formula; method; remark; result
amorphous Si59Al41 oxynitride with 51% N; r²SCAN with HSE06's shift; a learned potential made the glass; "computed Tauc gap 5.16 eV; refractive index at 633 nm 1.808"
a-Ge₀.₃₁As₀.₂₇Se₀.₄₂; HSE; a learned potential made the glass; computed gap without tail states 1.84 eV
a-Sn₀.₅₃Zn₀.₃In₀.₁₇O₁.₆₁; r²SCAN+rVV10; a learned potential made the glass; "density 6.448 g/cm³; Young's modulus 111 GPa; mean coordination of the cations 5.39; mean bond length 2.064 Å; formation energy -1.72 eV/atom"
amorphous Si64B24Al7Zn5 oxide; r²SCAN+rVV10; a learned potential made the glass; "density 2.245 g/cm³; Young's modulus 49.9 GPa; mean coordination of the cations 3.76; mean bond length 1.597 Å; formation energy -2.82 eV/atom"
a-Ti₀.₇₈Ga₀.₂₂O₁.₈₉; r²SCAN with HSE06's shift; a learned potential made the glass; "computed Tauc gap 4.11 eV; refractive index at 633 nm 2.286"
a-Ta₀.₅₉Al₀.₁₈Zr₀.₁₈Ba₀.₀₅O₂.₁₅₅; r²SCAN; a learned potential made the glass; static dielectric constant 17.5
amorphous Ge50Si27La23 oxide; r²SCAN; a learned potential made the glass; static dielectric constant 9.75
amorphous aluminum lanthanum oxynitride (La/(Al+La) = 0.46, N/(N+O) = 0.1); r²SCAN; a learned potential made the glass; static dielectric constant 16.7